Calculated properties

Si(100)-(2×1) with one Si–OH and one Si–H on every dimer (same-side OH ordering along the row), reaction O-H* + ZrCl4 → O-ZrCl3* + HCl (first ligand exchange), computational cell spanning 1.18 nm^2
functional: r2SCAN+rVV10
remark: this method missed its lab check on barriers
activation energy E$_a$ measured from the adsorbed state: 0.68 eV
ΔE$_{TS}$ (vs. separated reactants): -0.59 eV
back-reaction barrier from the surface-bound products: 0.12 eV
overall energy barrier including desorption (largest rise from any state to a subsequent one): 0.77 eV

α-cristobalite SiO$_2$(101) surface with 4.9 single silanols/nm², etch step (*O)3Si(OH) + H3PO4(g) → (*O)2Si(OH)(OPO(OH)2) + *OH (H3PO4 breaking the Si-O back bond), lateral cell size: 1.63 nm²
functional: rev-vdW-DF2//r2SCAN+rVV10
remark: r2SCAN+rVV10 missed its lab check on barriers
E$_a$ (from the adsorbed state): 1.33 eV
ΔE$_{TS}$ vs. isolated reactants: 0.08 eV
reverse barrier height: 0.00 eV
effective barrier (largest energy rise from an earlier to a later state along the pathway): 1.33 eV

aminated monoclinic HfO2(001), with 3.8 bridging NH2 and 3.8 bridging OH per nm², reaction aniline → NHPh* + H* (by N-H scission), 1.06 nm² cell
functional: rev-vdW-DF2//r2SCAN+rVV10
remark: r2SCAN+rVV10 missed its lab check on barriers; the slab has a lower form
activation barrier relative to the adsorbed state: 0.80 eV
saddle-point energy relative to the isolated reactants: -0.03 eV

amorphous TiSi2O6, reaction Ti-O + H2O → Ti-OH + H-O of one molecule with one Ti-O bond, at one 1.8 Å bond picked as typical, with the attacked Ti bonded to 5 O, and the leaving O to 1 Si and 1 Ti at an angle of 123° to the bond
functional: rev-vdW-DF2 on r2SCAN+rVV10 geometries
remark: barely checked against measurements; a learned potential made the glass; other bonds change too; probably about 0.2 eV too low, to judge by coupled cluster on molecules; the search is unsure in glasses with a metal; includes the molecule's move from another atom, where it may react more easily; the attacked bond doesn't fully break; a higher saddle may lie on the way
reaction barrier measured from the molecule's most stable state beside the bond: 1.14 eV

chlorine-covered silicon (001) 2×1 surface, reaction GeCl2(g) + Cl* → GeCl3* (insertion in a surface bond) at a surface Ge atom next to Ge, 2.36 nm² simulation cell
functional: ωB97M-V//r2SCAN+rVV10
remark: not checked against measurements
E$_a$ from the adsorbed state: 0.84 eV
energy of the transition state above the separated reactants: 0.44 eV
activation energy of the reverse reaction: 1.11 eV
overall reaction barrier, maximum energy rise from any state to a subsequent state: 0.84 eV

NH$_2$/NH-terminated amorphous Si$_3$N$_4$ (4.3 NH$_2$/nm², 4.3 NH/nm²), reaction N-H* + CoCp(CO)2 → N-Co(CO)2* + CpH (CoCp(CO)2 = dicarbonyl(cyclopentadienyl)cobalt), 1.16 nm² periodic slab model
functional: rev-vdW-DF2//r2SCAN+rVV10
remark: r2SCAN+rVV10 missed its lab check on barriers; its edge-sharing tetrahedra may be unusually reactive; one patch of a glass that a learned potential made; the slab has a lower form
activation barrier relative to the adsorbed state: 1.70 eV
saddle-point energy relative to the isolated reactants: 1.05 eV

hydroxylated α-Al2O3(0001), with 15.3 bridging OH per nm², reaction O-H* + Hf(MeCp)2Me(OMe) → O-Hf(MeCp)2(OMe)* + CH4 (first ligand exchange), 1.37 nm² cell
functional: HSE06-D3(BJ)//r2SCAN+rVV10
remark: r2SCAN+rVV10 missed its lab check on barriers
E$_a$ from the adsorbed state: 1.87 eV
energy of the transition state above the separated reactants: 0.74 eV
reverse barrier height with respect to the products in their adsorbed state: 2.33 eV
overall energy barrier including desorption (largest rise from any state to a later one): 1.87 eV

bare C54-phase TiSi$_2$(001), reaction RuCpEt(CO)2 → Ru(C5H5)Et(CO)* + CO* (RuCpEt(CO)2 = dicarbonyl(cyclopentadienyl)(ethyl)ruthenium), 1.57 nm² periodic slab model
functional: RPBE//r2SCAN+rVV10
remark: r2SCAN+rVV10 missed its lab check on barriers; a higher saddle may lie on the way; includes a rearrangement of the surface; other bonds change too; the adsorbed molecule has a nearly broken bond; the slab has a lower form
activation barrier relative to the adsorbed state: 0.09 eV